Computed values

| Crystal | Symmetry | Theory | Result |
|---|---|---|---|
| Rh4Ca3Ge4 | I-43m | r²SCAN | Wulff shape elongation 1; flatness of the Wulff polyhedron 1; mean specific surface energy of the Wulff polyhedron 1.30 J m⁻²; formation energy of a 5 nm nanoparticle -0.635 eV atom⁻¹; particle sphericity from the Wulff construction 0.99; area fraction of {100} facets in the Wulff shape 1 % |
| Ru2ScSb | Fm-3m | r²SCAN+rVV10 | Wulff shape elongation 1; flatness of the Wulff polyhedron 1; mean specific surface energy of the Wulff polyhedron 2.179 J m⁻²; formation energy of a 5 nm nanoparticle -0.397 eV atom⁻¹; particle sphericity from the Wulff construction 0.93 |
| Ni3ScB2 | Imma | r²SCAN | Wulff shape elongation 1.04; flatness of the Wulff polyhedron 1.04; percentage of total facet area from the dominant form in the equilibrium morphology 18 %; mean specific surface energy of the Wulff polyhedron 2.276 J m⁻²; formation energy of a 5 nm nanoparticle -0.380 eV atom⁻¹; particle sphericity from the Wulff construction 0.97 |
| Hf6IrN4 | Cmcm | r²SCAN | Wulff shape elongation 1.12; flatness of the Wulff polyhedron 1.03; percentage of total facet area from the dominant form in the equilibrium morphology 39 %; mean specific surface energy of the Wulff polyhedron 1.99 J m⁻²; formation energy of a 5 nm nanoparticle -1.384 eV atom⁻¹; particle sphericity from the Wulff construction 0.91 |
| titanium diphosphide | Pnma | r²SCAN | Wulff shape elongation 1.06; flatness of the Wulff polyhedron 1.02; percentage of total facet area from the dominant form in the equilibrium morphology 23.8 %; mean specific surface energy of the Wulff polyhedron 1.17 J m⁻²; formation energy of a 5 nm nanoparticle -0.754 eV atom⁻¹; particle sphericity from the Wulff construction 0.95 |
| Ti3La4O12 | R-3 | r²SCAN | Wulff shape elongation 1; flatness of the Wulff polyhedron 1.24; percentage of total facet area from the dominant form in the equilibrium morphology 19 %; mean specific surface energy of the Wulff polyhedron 1.13 J m⁻²; formation energy of a 5 nm nanoparticle -3.537 eV atom⁻¹; particle sphericity from the Wulff construction 0.948 |
| CdRbGeAs2 | P-1 | r²SCAN+rVV10 | Wulff shape elongation 1.37; flatness of the Wulff polyhedron 1.2; percentage of total facet area from the dominant form in the equilibrium morphology 25 %; mean specific surface energy of the Wulff polyhedron 0.47 J m⁻²; formation energy of a 5 nm nanoparticle -0.295 eV atom⁻¹; particle sphericity from the Wulff construction 0.90 |
| Ca4YTe5 | I4/mmm | r²SCAN+rVV10 | Wulff shape elongation 1; flatness of the Wulff polyhedron 1.05; mean specific surface energy of the Wulff polyhedron 0.472 J m⁻²; formation energy of a 5 nm nanoparticle -1.705 eV atom⁻¹ |
| laihunite (Fe3Si2O8) | - | r²SCAN | Wulff shape elongation 1.29; flatness of the Wulff polyhedron 1.05; percentage of total facet area from the dominant form in the equilibrium morphology 29 %; mean specific surface energy of the Wulff polyhedron 0.84 J m⁻²; formation energy of a 5 nm nanoparticle -2.113 eV atom⁻¹; particle sphericity from the Wulff construction 0.91 |
| In2La6O | Fm-3m | r²SCAN+rVV10 | Wulff shape elongation 1; flatness of the Wulff polyhedron 1; percentage of total facet area from the dominant form in the equilibrium morphology 31 %; mean specific surface energy of the Wulff polyhedron 0.927 J m⁻²; formation energy of a 5 nm nanoparticle -0.770 eV atom⁻¹; particle sphericity from the Wulff construction 0.96 |
| zircon-type ZrSiO4 | - | r²SCAN | Wulff shape elongation 1.44; flatness of the Wulff polyhedron 1; percentage of total facet area from the dominant form in the equilibrium morphology 54 %; mean specific surface energy of the Wulff polyhedron 1.313 J m⁻²; formation energy of a 5 nm nanoparticle -3.301 eV atom⁻¹; particle sphericity from the Wulff construction 0.89 |
| GaZn3Li | Cmcm | r²SCAN+rVV10 | Wulff shape elongation 1.17; flatness of the Wulff polyhedron 1.045; percentage of total facet area from the dominant form in the equilibrium morphology 21 %; mean specific surface energy of the Wulff polyhedron 0.99 J m⁻²; formation energy of a 5 nm nanoparticle -0.013 eV atom⁻¹; particle sphericity from the Wulff construction 0.96 |